Computed values

Mg2BaP2 in P-3m1, #164 (+1.5% equibiaxial strain in (0001)) was studied in WC, where its atomic volume equals 25.2 Å³/atom.